{"formula": "Na3VO3S", "sg": "R3c", "xc": "DFT (r2SCAN)", "phonon contribution to the Helmholtz free energy (T = 50 K) [meV/atom]": 55, "phonon contribution to the Helmholtz free energy (T = 100 K) [meV/atom]": 52, "phonon contribution to the Helmholtz free energy (T = 200 K) [meV/atom]": 39, "phonon contribution to the Helmholtz free energy (T = 298 K) [meV/atom]": 17, "phonon contribution to the Helmholtz free energy (T = 600 K) [meV/atom]": -89, "phonon contribution to the Helmholtz free energy (T = 1000 K) [meV/atom]": -286}
{"formula": "ordered Sr0.25Ca0.75Te", "sg": "Cmmm", "case": "electrons in the conduction band", "xc": "r²SCAN+SOC", "maximum S²σ/τ at 300 K [×10¹⁰ W/(m K² s)]": 10, "maximum S²σ/τ at 600 K [×10¹⁰ W/(m K² s)]": 29, "maximum S²σ/τ at 900 K [×10¹⁰ W/(m K² s)]": 52}
{"formula": "LiZnSb", "sg": "F-43m", "xc": "DFT (r2SCAN)", "max. polar LO freq. [cm-1]": 314}
{"formula": "orthorhombic BaNb2O6", "sg": "C222_1", "xc": "DFT (r2SCAN)", "ε∞": 4.89, "ε0 − ε∞": 42.8, "refraction index": 2.21, "n_max − n_min": 0.098, "reflectance R (hν < Eg)": 0.142, "electronic polarizability volume [Å³ per formula unit]": 16.7}
{"formula": "PtSi3P2", "sg": "P1", "xc": "r²SCAN+SOC", "remark": "The undoped crystal's own electrons and holes change the coefficient by 10 μV/K or more up to 10¹⁹ per cm³ at 900 K, and the second set's often at heavier doping and lower temperature too. Those values hang on the gap, and on giving electrons and holes the same relaxation time. r2SCAN usually makes a gap too narrow. HSE06 gives these bands a gap of 1.00 eV", "σ/τ (undoped, best-conducting axis, 600 K) [×10¹⁸ per Ω m s]": 0.0086, "σ/τ (undoped, best-conducting axis, 900 K) [×10¹⁸ per Ω m s]": 0.16, "undoped electrical conductivity normalised by relaxation time τ (second principal axis, 600 K) [×10¹⁸ per Ω m s]": 0.0072, "undoped electrical conductivity normalised by relaxation time τ (second principal axis, 900 K) [×10¹⁸ per Ω m s]": 0.12, "undoped σ/τ along the least conducting axis at 600 K [×10¹⁸ per Ω m s]": 0.0020, "undoped σ/τ along the least conducting axis at 900 K [×10¹⁸ per Ω m s]": 0.050}
{"formula": "AgIn2SbTe2", "sg": "Cmc21", "xc": "HSE06+SOC", "undoped Seebeck coefficient at 300 K in the density-of-states scattering model [μV/K]": -590, "undoped Seebeck coefficient at 600 K in the density-of-states scattering model [μV/K]": -288, "undoped Seebeck coefficient at 900 K in the density-of-states scattering model [μV/K]": -191}
{"formula": "Zr3NiO", "sg": "Cmcm", "xc": "DFT (r2SCAN)", "phonon contribution to the Helmholtz free energy (T = 50 K) [meV/atom]": 38, "phonon contribution to the Helmholtz free energy (T = 100 K) [meV/atom]": 35, "phonon contribution to the Helmholtz free energy (T = 200 K) [meV/atom]": 20, "phonon contribution to the Helmholtz free energy (T = 298 K) [meV/atom]": -6, "phonon contribution to the Helmholtz free energy (T = 600 K) [meV/atom]": -127, "phonon contribution to the Helmholtz free energy (T = 1000 K) [meV/atom]": -345}
{"formula": "SrBiO3", "sg": "C2/m", "xc": "r²SCAN+SOC", "remark": "The undoped crystal's own electrons and holes change the coefficient by 10 μV/K or more up to 10¹⁸ per cm³ at 600 K and up to 10¹⁹ at 900 K, and the second set's often at heavier doping and lower temperature too. Those values, of which some even have their sign reversed, hang on the gap, and on giving electrons and holes the same relaxation time. r2SCAN usually makes a gap too narrow. HSE06 gives these bands a gap of 0.97 eV", "σ/τ at zero doping and T = 300 K [×10¹⁸ per Ω m s]": 7.6e-05, "σ/τ at zero doping and T = 600 K [×10¹⁸ per Ω m s]": 0.044, "σ/τ at zero doping and T = 900 K [×10¹⁸ per Ω m s]": 0.46}